DFT results

Calculations on monoclinic MnGeSe4 in P2/m, monoclinic (↑↓↑↓ spin stacking of (001) planes) with r2SCAN+rVV10 yield a near-Fermi-level density of states (DOS, window half-width ≈ 0.4 eV) of 0.298 states/eV per atom and a maximum local spin moment of 3.146 μB.
With WC, we obtain for orthorhombic Hf2Co3NiSi4 in C222, orthorhombic a theoretical band gap E_g of 0.00 eV.
With M08-SO, we obtain for rhombohedral Cd2Zn3S4Te in R3m, rhombohedral (in the Mg2Zn3S4Te lattice) a theoretical direct band gap of 2.184 eV and a 50th-percentile optical transition energy of 8.240 eV.
Calculations on rhombohedral KLiTlBi in R3m, rhombohedral with MVS yield a harmonic mean of the directional hole effective masses of 0.383 m_e.
With HSE12s+SOC, we obtain for tetragonal Hf5Hg4Al in P4/mmm, tetragonal a mean atomic volume of 20.3 Å³/atom.
Calculations on tetragonal Hg3WN4 in I-42m, tetragonal (uniaxial strain ε = +2% along [001]) with LDA yield a near-Fermi-level density of states (DOS, window half-width ≈ 0.2 eV) of 0.104 states/eV per atom.
Calculations on Hf3GeN in Cmcm with r2SCAN-L yield a near-Fermi-level density of states (DOS, window half-width ≈ 0.2 eV) of 0.400 states/eV per atom.
Calculations on cubic HfTa in Pm-3m, cubic (-1.5% equibiaxial strain in (001)) with PBEsol yield a ρ_calc of 15.50 g/cm3, an avg. NN distance r_NN of 2.926 Å, a shortest Ta–X distance (X in the first shell) of 2.926 Å, a longest Ta–neighbour distance in the first coordination sphere of 2.926 Å and an out-of-plane strain normal to (001) of 2.918 %.
With HSE06+D3, we obtain for monoclinic C5H5FIN in P21/m, monoclinic (at 1.5 gigapascals) a longest C–neighbour distance in the first coordination sphere of 1.367 Å and a relative change in volume ΔV/V_0 of -11.98 %.
Calculations on trigonal Cd4SnSiO8 in P3m1, trigonal with SevenNet-l3i5+D3(BJ) (machine-learned potential) yield a formation energy per atom of -1.50 eV per atom.
With rev-vdW-DF2, we obtain for In2Ga4TeS3Se2 in Cm (+3% shear strain between [010] and [001]) a theoretical band gap E_g of 0.89 eV.
Calculations on NbV4Co5 in P4/mmm with r2SCAN yield a mean atomic volume of 11.9 Å³/atom.
Calculations on orthorhombic Mn3Zn11 in Immm, orthorhombic with MACE-MPA-0 (machine-learned potential) yield an incompressibility of 76 GPa.
With MACE-MPA-0 (machine-learned potential), we obtain for L12 Cu3Al in Pm-3m, cubic a mean atomic volume of 12.5 Å³/atom.
Calculations on tetragonal Ga4N2AsSb in P-4m2, tetragonal with HSE06 (remark: doubtful: it includes the strain energy of another functional's geometry) yield a formation energy per atom of -0.02 eV per atom.
Calculations on monoclinic ZrW2NbC4 in C2/m, monoclinic (+1.6% equibiaxial strain in (001)) with AM05 yield a near-Fermi-level density of states (DOS, window half-width ≈ 0.2 eV) of 0.290 states/eV per atom.
Calculations on cubic Li3AsO4 (trilithium arsenate) in P-43n, cubic (-1.5% equibiaxial strain in (001)) with HSE06 yield a strong-absorption onset (α = 10 μm⁻¹) of 6.939 eV, a reflectance R at λ = 589 nm of 6.025 %, a n(589 nm) of 1.651, an Im(ñ) at 589 nm of 0.000, a n(193 nm) of 1.926 and an Im(ñ) at 193 nm of 0.001.
Calculations on tetragonal TiTaNiCu2 in P4/nmm, tetragonal (-1.2% equibiaxial strain in (110)) with r2SCAN yield a theoretical band gap E_g of 0.00 eV.
With WC, we obtain for monoclinic Li4CoSn2S7 in C2, monoclinic a total magnetic moment per atom of 0.21 μ_B/atom.
With r2SCAN, we obtain for Zn4Cu3 in I4/mmm a lowest optical phonon frequency at Γ (imaginary shown as negative) of 88.55 cm⁻¹.
With PBEsol, we obtain for Ti2FePd9 in P4/mmm a mean atomic volume of 14.3 Å³/atom.
Calculations on monoclinic MgAgAlTe3 in Cm, monoclinic with TASK (remark: doubtful) yield an electron effective mass of 0.27 m_e.
With PBEsol, we obtain for Bi2TeO6 in Cmce (+1% uniaxial strain along [010]) a mean atomic volume of 13.5 Å³/atom.
With r2SCAN, we obtain for NbPt3 in P21/m (-2.4% biaxial strain in the (010) plane) a longest Pt–neighbour distance in the first coordination sphere of 2.875 Å and an out-of-plane strain normal to (010) of 2.322 %.
Calculations on orthorhombic CdBe4S3Te2 in Imm2, orthorhombic with PBEsol yield an electron effective mass of 0.56 m_e.
With r2SCAN, we obtain for hexagonal Bi2Si3O9 in P63/m, hexagonal (+0.75% equibiaxial strain in (10-10)) a harmonic mean of the directional hole effective masses of 2.107 m_e, an E_strained − E_unstrained of 0.380 meV/atom and an average in-plane stress (σ_xx + σ_yy)/2 (tensile > 0) of 0.946 GPa.
With optPBE-vdW, we obtain for tetragonal NiCu6Zn in P4/mmm, tetragonal (+1.5% equibiaxial strain in (001)) a mean atomic volume of 12.3 Å³/atom.
With HSE06, we obtain for tetragonal TiMnPd6 in P4/mmm, tetragonal (at 10 gigapascals) a mean atomic volume of 14.2 Å³/atom.
With PBEsol, we obtain for orthorhombic W2Ru5Ni in Amm2, orthorhombic (remark: without LO-TO splitting) a highest optical phonon frequency at Γ of 263 cm⁻¹.
Calculations on rhombohedral Ta2Co3Ag2 in R3m, rhombohedral with MACE-MPA-0 (machine-learned potential) yield an elastic constant C44 of 29.20 GPa, a Poisson's ratio ν_H in the Hill approximation of 0.416, a polycrystalline longitudinal elastic wave velocity v_l of 3.607 km/s, a transverse acoustic velocity v_T in polycrystalline form of 1.367 km/s and a Debye temperature (elastic) of 186.6 K.
With Stillinger-Weber (force field), we obtain for Cd6Hg2Se5Te3 in P3m1 a mean atomic volume of 30.0 Å³/atom.
With r2SCAN, we obtain for trigonal Sc3Cu3SeS5 in P31m, trigonal a theoretical direct band gap of 1.662 eV.